## MgGa6Al (P4/mmm)
PET-OMat-S (machine-learned potential) results
lowest optical phonon frequency at Γ (imaginary shown as negative): 43.54 1/cm

## SrCaPd2O6 (Amm2), -2.4% uniaxial strain along [010], other dimensions held
TASK results
remark: doubtful
electron effective mass m*: 1.65 m_0

## WCo7 (Fm-3m)
DFT (LDA) results
magnetic moment: 0.82 Bohr magnetons per atom

## Rb2KNF6 (Fm-3m)
SCAN+rVV10 results
formation energy from the elements: -1.79 eV atom⁻¹

## CaMg2Ag4 (I4/mmm)
SevenNet-0 (machine-learned potential) results
G_VRH: 17.22 GPa
Young's modulus (Voigt–Reuss–Hill average): 46.86 GPa
elastic constant C11: 84.61 GPa
elastic constant C12: 51.83 GPa
elastic constant C13: 32.05 GPa
elastic constant C33: 102.2 GPa

## Co5NiSe8 (F-43m)
DFT (r2SCAN) results
volume: 16.8 Å^3/atom

## HfZr3Mo2Si4 (Amm2), -2% biaxial strain in the (001) plane
hybrid DFT (HSE06) results
calculated VBM–CBM gap: 0.00 eV

## SnWS2Se2 (C2/m)
rVV10 results
volume: 24.0 Å^3/atom

## Na2TeO4 (Cmcm)
MACE-MPA-0 (machine-learned potential) results
G_VRH: 16.08 GPa
Young's modulus (Voigt–Reuss–Hill average): 41.65 GPa
Poisson's ratio (Hill): 0.295
longitudinal sound velocity v_l (polycrystalline): 3.980 km/s
polycrystalline shear wave velocity: 2.147 km/s
θ_D^el: 282.3 K

## PdPt4Ni3 (I4/mmm), biaxial ε_∥ = +1.5%, (110) plane
optB86b-vdW results
near-Fermi-level density of states (DOS, window half-width ≈ 0.2 eV): 1.523 states/eV per atom
spin polarization near the Fermi level: -33.96 %
largest on-site spin moment: 0.707 μB

## MgZnS2 (Pmc21), -1.2% uniaxial strain along [010]
DFT-PBEsol results
calculated VBM–CBM gap: 2.59 eV

## Ti4VGa3 (I4/mmm)
DFT-PBEsol results
volume: 15.0 Å^3/atom

## KBiSeTe (R3m)
MN12-SX results
calculated min. direct gap: 2.095 eV

## MoInO4 (Cmmm)
DFT-PBEsol results
θ_D^el: 516.6 K

## Zn2HgTe3 (P1)
DFT (r2SCAN) results
electron effective mass m*: 0.10 m_0

## Ga4As3Sb (P-43m)
DFT (r2SCAN) results
bulk modulus B_0: 67 GPa

## TaMo3S7Se (Cm)
r²SCAN+D3(BJ) results
lattice parameter along the a axis: 25.25 Å
lattice parameter b: 3.229 Å
cell length c: 5.597 Å
calculated density: 5.762 g/cm3
mean distance to the closest neighbouring atom: 2.420 Å
lattice angle β of the conventional cell: 102.8 degrees

## SrCo2O3 (Cmmm)
DFT (LDA) results
remark: doubtful
magnetic moment: 0.56 Bohr magnetons per atom

## W2VMoS8 (Imm2)
rev-vdW-DF2 results
formation energy from the elements: -1.00 eV atom⁻¹

## Cd2ZnSe2Te (P3m1)
DFT (r2SCAN) results
electron effective mass m*: 0.10 m_0

## AgHF2 (P63/mmc), +1.6% biaxial strain in the (0001) plane
HISS results
calculated VBM–CBM gap: 4.66 eV

## LuNb2Al4 (I4/mmm)
DFT-PBEsol results
calculated density: 6.228 g/cm3
mean distance to the closest neighbouring atom: 2.707 Å
lattice parameter along the a axis: 6.798 Å
cell length c: 5.409 Å
Lu-site bond length averaged over the 20 nearest neighbours: 3.366 Å

## In2AlPN4 (Pm)
PET-MAD-S 1.6 (machine-learned potential) results
volume: 13.9 Å^3/atom

## U2Zr (P6/mmm)
DFT (r2SCAN) results
volume: 20.5 Å^3/atom

## Au12In3Sn (P4/mmm)
HSEsol results
calculated VBM–CBM gap: 0.00 eV

## IrAgCu2Al4 (P3m1), -0.8% strain applied along the [0001] axis
DFT (r2SCAN) results
strain averaged over the two transverse directions: 0.156 %

## CrMo2Mn6Si3 (C2/m)
DFT (r2SCAN) results
calculated VBM–CBM gap: 0.00 eV

## PdFeCl4 (I-4), parallel spin alignment
DFT (r2SCAN) results
largest on-site spin moment: 3.575 μB

## Ni2Cu (P-3m1), +1.5% equibiaxial strain in (0001), other strain components zero
DFT-PBEsol results
orbital magnetic moment μ_L of the most magnetic species: 0.041 μB
direction-averaged in-plane stress σ_ip (positive for tension): 6.840 GPa

## Fe6PtPd (Fm-3m)
PBEsol+DMFT results
largest lasting magnetic moment of any d shell in the paramagnetic regime: 2.043 μB
max. d-shell μ_inst: 2.516 μB

## Li2ThBi2 (P-3m1)
DFT-PBEsol results
bulk modulus B_0: 39 GPa

## Al2PAs (R-3m)
PET-OMat-S+D3(BJ) (machine-learned potential) results
G_VRH: 38.26 GPa
Young's modulus (Voigt–Reuss–Hill average): 97.33 GPa
elastic constant C11: 129.2 GPa
elastic constant C12: 47.80 GPa
elastic constant C13: 34.22 GPa
elastic constant C33: 150.0 GPa